Ga$_4$In$_2$O$_9$ [C2/m], temperature: 900, bands: hse06, carriers: electrons, doping: 19 by strained cells' stresses (r2SCAN) => longitudinal modulus, as AMSET was given it 251 GPa
stannite CZGeS by strained cells' stresses (r2SCAN+rVV10) => longitudinal modulus, as AMSET was given it 135 GPa
tin sesquiselenide [Pnma], temperature: 300, bands: hse06, carriers: electrons, doping: 19 by strained cells' stresses (r2SCAN+rVV10) => longitudinal modulus, as AMSET was given it 48 GPa
Ta2Te9 [P-1] by strained cells' stresses (r2SCAN+rVV10) => longitudinal modulus, as AMSET was given it 33 GPa